Simulation summary

Calculations on a surface O atom (bonded to 4 Hf; 2.9 Å below the adsorbate-free surface's top heavy atom) beside reacted B2H6 (split into BH2 (on Hf and O) and BH4 (on Hf)) on bare monoclinic HfO2(001) (coverage 0.95 per nm²) with r2SCAN on r2SCAN+rVV10 geometries (remark: the surface is metastable, as it has a lower form; other products may be lower) yield a net Bader charge of the oxygen atom in the ground state of -1.34 e and a Bader charge of O with the core hole (hole charge included) of -0.81 e.

Calculations on an O atom (in CH3O3Zn; bonded to O and Zn; accepting an H bond from O) of the adsorbed product of the step O-ZnMe* + O3 → O-Zn(OOOMe)* (earlier: ZnMe2 binds at O-H and loses Me as CH4) on silanol-terminated SiO2 (α-cristobalite, (101) face) with 4.9 single ≡Si–OH sites per nm² (coverage 0.61 per nm²) with r2SCAN on r2SCAN+rVV10 geometries (remark: the product may have lower forms; less sure, as electrons probably drifted into a level that the hole pulls down) yield a Bader charge of O with the core hole (hole charge included) of -0.30 e and a screening electrons gained by the adsorbate with the core hole (Bader count, which overstates charge transfer) of 0.18.

Calculations on beryllium replacing gallium neighboring titanium replacing gallium in β-Ga2O3 (space group #12) (charge 0, on the Ga site with 4 O at 1.84 to 1.87 Å and the Ga site with 6 O at 1.94 to 2.08 Å) with DFT-r2SCAN yield a Bader partial charge q on one oxygen atom lying 0.9 Å from the defect center of -1.24 e, a Bader partial charge q on one oxygen atom lying 2.0 Å from the defect center of -1.41 e, a mean Bader charge on 2 O atoms at 2.4 Å from the defect centre of -1.25 e, a Bader partial charge q on one gallium atom lying 2.6 Å from the defect center of 1.91 e, a Bader partial charge q on one gallium atom lying 2.8 Å from the defect center of 1.99 e and a Bader partial charge q on one oxygen atom lying 2.8 Å from the defect center of -1.41 e.

With r2SCAN on r2SCAN+rVV10 geometries, we obtain for a surface O atom (bonded to 3 Zr, and to Si of the adsorbate; 1.1 Å below the adsorbate-free surface's top heavy atom) beside intact adsorbed SiH4 on hydroxylated monoclinic ZrO2(-111) surface (4.5 bridging OH/nm²) (coverage 0.75 per nm²) (remark: a bond of the surface opens) a net Bader charge of the oxygen atom in the ground state of -1.46 e and a Bader charge of O with the core hole (hole charge included) of -0.90 e.

Calculations on a surface O atom (bonded to Ga, and to W of the adsorbate; 0.6 Å below the adsorbate-free surface's top heavy atom) beside the adsorbed product of the step O-W(NtBu)2(NMe2)* + H2O → O-W(NtBu)2(OH)* + HNMe2 (earlier: W(NtBu)2(NMe2)2 binds at O-H and loses NMe2 as HNMe2) on amorphous InGaZnO4 with 6.9 OH per nm² (coverage 0.86 per nm²) with r2SCAN on r2SCAN+rVV10 geometries (remark: one small patch, and a learned potential made the glass; the surface is metastable, as it has a lower form; the product may have lower forms) yield a net Bader charge of the oxygen atom in the ground state of -1.16 e and a Bader charge of O with the core hole (hole charge included) of -0.72 e.

Calculations on an O atom (bonded to C and Si) of intact adsorbed (3-aminopropyl)triethoxysilane on Mo(110) (clean surface) (coverage 0.65 per nm²) with r2SCAN on r2SCAN+rVV10 geometries yield a net Bader charge of the oxygen atom in the ground state of -1.40 e.

Calculations on rhenium replacing aluminum in α-Al2O3 (space group #167) (charge -2) with DFT-r2SCAN yield a mean Bader charge on 6 O atoms at 2.2 Å from the defect centre of -1.61 e, a Bader partial charge q on one aluminum atom lying 2.5 Å from the defect center of 2.50 e, a mean Bader charge on 3 Al atoms at 2.7 Å from the defect centre of 2.51 e, a mean Bader charge on 3 O atoms at 3.3 Å from the defect centre of -1.68 e, a mean Bader charge on 2 Al atoms at 3.3 Å from the defect centre of 2.51 e and a Bader partial charge q on one aluminum atom lying 3.5 Å from the defect center of 2.50 e.

Calculations on a surface O atom (bonded to O and 3 La; 2.7 Å below the adsorbate-free surface's top heavy atom) beside reacted ClF3 (split into ClF2 (on La) and F (on La)) on hydroxylated h-La2O3(0001) with 10.0 OH nm⁻² (coverage 0.83 per nm²) with r2SCAN on r2SCAN+rVV10 geometries (remark: one of several forms of this termination; the surface is metastable, as it has a lower form; other products may be lower; a little less sure, as it converged slowly) yield a Bader charge of O with the core hole (hole charge included) of -0.43 e.

Calculations on potassium replacing tin neighboring a hydrogen interstitial defect in tetragonal SnO (charge 0, atom: O with 3 Sn at 2.14 to 2.16 Å and 1 K at 2.60 Å, 2.6 Å from the defect) with DFT-r2SCAN yield a net Bader charge on O in the ground state of -1.31 e and a change in O Bader charge relative to the perfect crystal of 0.01 e.

Calculations on an O atom (bonded to O, and to Ge of the surface; one of 2 alike) of intact adsorbed O2 on clean Ge(100)-p(2×2) with buckled dimers (coverage 0.78 per nm²) with r2SCAN on r2SCAN+rVV10 geometries (remark: at best metastable, as a reacted form is lower) yield a net Bader charge of the oxygen atom in the ground state of -0.59 e and an initial-state O 1s CLS range over like atoms (max − min) of 0.07 eV.

Calculations on boron replacing beryllium neighboring fluorine replacing oxygen in wurtzite BeO (charge 0, atom: O with 1 B at 1.45 Å and 2 Be at 1.59 to 1.60 Å, 1.5 Å from the defect) with DFT-r2SCAN yield a net Bader charge on O in the ground state of -1.67 e and a change in O Bader charge relative to the perfect crystal of 0.05 e.

Calculations on O on N's site at the intrinsic stacking fault on (111) in AlN (space group F-43m) (charge +1) with r2SCAN (VASP) yield an oxygen Bader net charge at the nearest site to the fault plane of -1.7 e, a closest oxygen–aluminum contact at the position nearest the plane of the fault of 1.943 Å, an off-site shift Δr(O) at the site closest to the fault of 0.01 Å, a QTAIM charge of O at a site remote from the fault of -1.7 e, a smallest oxygen–aluminum separation well away from the fault of 1.955 Å and an off-center displacement of O far from the fault of 0.00 Å.

Calculations on a vacancy of O next to a vacancy of O in cubic Y2O3 (space group Ia-3) (charge 0) with DFT-r2SCAN (remark: leaves out electrons in basins with no nucleus) yield a mean Bader charge on 2 O atoms at 4.2 Å from the defect centre of -1.48 e, a mean Bader charge on 2 O atoms at 4.3 Å from the defect centre of -1.48 e, a Bader partial charge q on one yttrium atom lying 5.4 Å from the defect center of 2.19 e and a mean Bader charge on 2 O atoms at 5.9 Å from the defect centre of -1.46 e.

With r2SCAN on r2SCAN+rVV10 geometries, we obtain for an O atom (in C2H3O; bonded to C, and to 3 Ta of the surface) of reacted acetic acid (split into C2H3O (on Ta), O (on Ta) and H (on Ta)) on bare θ-TaN(0001), ending in Ta (coverage 1.12 per nm²) (remark: the surface is metastable, as it has a lower form; other products may be lower) a net Bader charge of the oxygen atom in the ground state of -1.20 e, a Bader charge of O with the core hole (hole charge included) of -0.77 e and a screening electrons gained by the adsorbate with the core hole (Bader count, which overstates charge transfer) of 0.66.

With r2SCAN on r2SCAN+rVV10 geometries, we obtain for an O atom (bonded to 2 H, and to Si of the surface) of intact adsorbed H2O on clean (10-10) surface of β-Si3N4 (coverage 0.76 per nm²) a net Bader charge of the oxygen atom in the ground state of -1.42 e.

Calculations on an additional O atom in a-Ti42C17N41 (in one cell, at the highest saddle of the easiest endless path, with nearby atoms Ti 1.85, Ti 2.02, Ti 2.12 Å away) with DFT-r2SCAN (remark: a learned potential made the glass) yield a q_Bader(O) of -1.16 e, an approximate volume change per added O atom of 4.5 Å^3 and a largest displacement of any host atom (here Ti) of 0.59 Å.